First-principles data

Formula, Space group, Method, Remark, Result
Rb2Cu2HfS4, "C222, no. 21", PBEsol, -, frequency of the lowest Γ-point optical mode (negative values denote imaginary frequencies) 52.97 cm⁻¹; direction-averaged optical dielectric constant 5.240; directionally averaged long-wavelength refractive index 2.289
Al6N2P2SbAs, "P1, no. 1", PET-OMAD-S (machine-learned potential), -, isotropic shear modulus μ (Hill approximation) 44.92 GPa; E_VRH 116.2 GPa; highest zone-center phonon frequency of the computed cell 655.8 cm⁻¹; ΔH_mix relative to Al3NPSb (Cm) and Al3NPAs (Cm) 10.97 meV per atom; Hill-averaged Poisson ratio 0.294; polycrystalline P-wave velocity 6.634 km/s
Mg3Zr4Al, "P4/mmm, no. 123", MACE-MPA-0 (machine-learned potential), -, isotropic shear modulus μ (Hill approximation) 24.56 GPa; E_VRH 67.21 GPa; second-order elastic constant C11 86.62 GPa; second-order elastic constant C12 84.77 GPa; second-order elastic constant C13 80.28 GPa; second-order elastic constant C33 106.9 GPa
Ca2Cu2In, "Immm, no. 71", PET-MAD-S 1.6 (machine-learned potential), -, atomic volume 22.2 Å3/atom
MgIrNi2C, "P4/mmm, no. 123", r2SCAN, -, room-temperature resistivity 35.9 μΩ-cm
NbPd4, "I4/m, no. 87", PET-OMat-S (machine-learned potential), -, bulk modulus B 185 GPa
LaCo2Si, R-3m, HSE06, without LO-TO splitting, ω_max(Γ) 364 cm⁻¹
NbZn3Pt4, "I4/mmm, no. 139", PBEsol, -, bulk modulus B 213 GPa